Computed values

Q: What does PBEsol+SOC give for Ti2Fe7 in No. 69?
A: The computed E_gap is 0.00 eV.

Q: What does PBE0 give for C2H6Se6 in No. 14 (under uniaxial strain of -1% in the [010] direction)?
A: The computed direct gap Eg,dir is 2.092 eV.

Task: estimate the DFT (r2SCAN) result for MgRu4Ga3 in No. 166 (remark: doubtful).
Answer: ΔEf -0.24 eV atom⁻¹

Q: What does r2SCAN+D3(BJ) give for Ti2MoGe6 in C222?
A: The computed E_gap is 0.00 eV.

Task: estimate the WC result for LaRh3B in Pm-3m.
Answer: Poisson's ratio νH in the Hill approximation 0.328, longitudinal acoustic velocity (polycrystalline average) 5.285 km s⁻¹, shear sound speed (polycrystalline) 2.674 km s⁻¹ and Debye temperature (elastic) 360.1 K

Q: What does DFT-LDA give for C8H26Ga2N4 in P-1?
A: The computed E_gap is 3.27 eV.

Task: estimate the DFT (PBEsol) result for RbSeO2F in P21/m.
Answer: volume 20.0 Å³ per atom

Task: estimate the DFT (r2SCAN) result for InGaSTe in No. 46 (pressure: 4.5 GPa) (remark: doubtful).
Answer: smallest first-neighbour distance of gallium 3.125 Å

Task: estimate the DFT (r2SCAN) result for Fe6AlSnC2 in No. 139.
Answer: density of states N(E) averaged over approximately EF ± 0.4 eV 0.676 states/eV per atom, spin polarisation in the vicinity of the Fermi level -46.60 % and highest spin magnetic moment among all atomic sites 2.035 Bohr magnetons

Task: estimate the DFT (r2SCAN) result for HfZr5O6 in No. 189.
Answer: shear modulus (VRH average) 129.4 GPa, VRH Young's modulus 322.3 GPa, second-order elastic constant C11 367.2 GPa, second-order elastic constant C12 111.5 GPa, second-order elastic constant C13 139.8 GPa and second-order elastic constant C33 386.2 GPa

Task: estimate the MACE-MPA-0 (machine-learned potential) result for Nb8Ni3Pd in No. 12.
Answer: lowest q = 0 optical phonon frequency ν_opt (minus sign if imaginary) 75.79 cm⁻¹

Task: estimate the DFT (PBEsol) result for Sr5Bi2OTe in No. 123 (remark: doubtful).
Answer: ε∞ (isotropic average) 10.85 and direction-averaged n(0) 3.293

Q: What does DFT (r2SCAN) give for HfVNi4 in No. 59?
A: The volume is 12.6 Å³ per atom.

Q: What does DFT (r2SCAN) give for Ba4AgAuO6 in No. 63 (pressure: 15 GPa)?
A: The electron effective mass m* is 1.04 mₑ.

Task: estimate the HSE12s result for RhAgNiAl5 in No. 156 (pressure: 2 GPa).
Answer: density of states N(E) averaged over approximately EF ± 0.2 eV 0.191 states/eV per atom

Task: estimate the DFT-LDA result for lithium metasilicate in No. 36 (under uniaxial strain of +3.6% in the [010] direction, other dimensions fixed).
Answer: strain energy per atom 5.231 meV/atom and uniaxial tensile stress (negative in compression) 4.780 GPa